Calculated properties

- CdKNaSe2 (I-4m2): SCAN+rVV10 E_form -1.1 eV/atom
- Zr5TaC2N4 (P-6m2): PBEsol E_form -1.4 eV/atom
- CsK2Co3Se6 (C2/m): PET-OMat-S (machine-learned potential) E_form -0.5 eV/atom
- AlGe2InSr (P3m1): MACE-MPA-0 (machine-learned potential) E_form -0.3 eV/atom
- Ba2TiZrO6 (Amm2): PBEsol E_form -3.3 eV/atom
- Al4BaPd2Y (Amm2): PBEsol E_form -0.6 eV/atom
- NaAlSe2S (Cm): PET-OMAD-S (machine-learned potential) E_form -0.7 eV/atom
- FeSn2 (iron distannide) (Fmmm): r²SCAN E_form 0.1 eV/atom
- Rb2O (rubidium(I) oxide) (P4_2/mnm): OFR2 E_form -0.9 eV/atom; vs measured: Rb2O (Fm-3m): formation enthalpy -339 kJ/mol (298 K)
- P2ScTi2Zr (I4mm): LDA E_form -1.3 eV/atom
- FrNa2O4Ta (I-42m): MS1 E_form -2.3 eV/atom
- Cd2Pb2S3Te (R3m): r²SCAN E_form -0.5 eV/atom
- GeSi3Sn4 (Cm): HSE06 E_form 0.1 eV/atom
- InSn2Ti6 (P-62m): LDA E_form -0.2 eV/atom
- chalcopyrite As2MgSn: PET-OMAD-S (machine-learned potential) E_form -0.3 eV/atom
- Mg2SeTe (R3m): PBEsol E_form -1.0 eV/atom